{"compound": "bare (111) face of copper", "system": "H2 adsorbed on a full inhibitor layer of butyl(dimethylamino)dimethylsilane (bound by SiMe2(nBu)(NMe2) → SiC8H20N* + ½ H2; 1.3 per nm²), 1.48 nm² periodic slab model", "method": "optB88-vdW//r²SCAN+rVV10", "remark": "r2SCAN+rVV10 missed its lab check on layers' densities and losses", "molecular adsorption energy (negative if bound) [eV]": -0.12}
{"compound": "Mo(110) with a (2×1) overlayer of 0.5 ML O in threefold hollow sites", "system": "MoCl5 adsorbed, 1.12 nm² periodic slab model", "method": "RPBE//r²SCAN+rVV10", "remark": "not checked against measurements; includes a rearrangement of the surface; the adsorbed molecule has a nearly broken bond", "molecular adsorption energy (negative if bound) [eV]": -0.73}
{"compound": "amorphous SiO2 with 4.1 OH/nm²", "system": "bis(ethylcyclopentadienyl)ruthenium adsorbed on a full inhibitor layer of benzoic acid (bound by PhCOOH + OH* → C7H5O2* + H2O; 3.4 per nm²), less one molecule per cell,, 1.45 nm² periodic slab model", "method": "rev-vdW-DF2//r²SCAN+rVV10", "remark": "not checked against measurements; one patch of a glass that a learned potential made; the slab has a lower form", "molecular adsorption energy (negative if bound) [eV]": -1.13}
{"compound": "bare (110) face of tungsten", "system": "AlCl3 adsorbed on a full inhibitor layer of butanethiol (bound by BuSH → C4H9S* + ½ H2; 6.1 per nm²), less one molecule per cell,, 1.48 nm² periodic slab model", "method": "r²SCAN+rVV10", "remark": "not checked against measurements; it binds more strongly between the inhibitors; the reference layer relaxed to a lower form", "molecular adsorption energy (negative if bound) [eV]": -0.53}
{"compound": "amorphous Si3N4 with 4.3 NH2 and 4.3 NH per nm²", "system": "MoCl5 adsorbed on a full inhibitor layer of phenol (bound by phenol → C6H5O* + H*; 1.7 per nm²), 1.16 nm² cell", "method": "r²SCAN+rVV10", "remark": "not checked against measurements; one patch of a glass that a learned potential made; the slab has a lower form", "molecular adsorption energy (negative if bound) [eV]": -1.58}
{"compound": "bare (0001) face of ruthenium", "system": "bis(ethylcyclopentadienyl)ruthenium adsorbed on a full inhibitor layer of benzenethiol (bound by PhSH → C6H5S* + ½ H2; 1.9 per nm²), less one molecule per cell,, 1.57 nm² periodic slab model", "method": "r²SCAN+rVV10", "remark": "not checked against measurements; the inhibitors move aside, over an unknown barrier", "molecular adsorption energy (negative if bound) [eV]": -2.21}
{"compound": "clean (100) surface of TiN", "system": "Mo(CO)6 adsorbed on a full inhibitor layer of pyrrole (bound by pyrrole → C4H4N* + ½ H2; 3.9 per nm²), less one molecule per cell,, 1.78 nm² periodic slab model", "method": "rev-vdW-DF2//r²SCAN+rVV10", "remark": "not checked against measurements; the inhibitors move aside, over an unknown barrier", "molecular adsorption energy (negative if bound) [eV]": -0.88}
{"compound": "aminated m-HfO2(001) (3.8 μ-NH2 and 3.8 μ-OH per nm²)", "system": "MoO2Cl2 adsorbed, 1.06 nm² periodic slab model", "method": "HSE06-D3(BJ)//r²SCAN+rVV10", "remark": "not checked against measurements; the slab has a lower form", "molecular adsorption energy (negative if bound) [eV]": -2.14}